We ran G₀W₀@r2SCAN on triclinic K3AgMg4(AsO4)2(PO4)2·4H2O (No. 1) (gap: G0W0) (remark: may be a smaller cell's indirect gap) and found that its calculated G0W0 direct quasiparticle gap is 6.41 eV.

When Li3VO4 (Pmn21) (gap: G0W0) is calculated with G₀W₀@r2SCAN, the calculated G0W0 direct quasiparticle gap is 7.06 eV.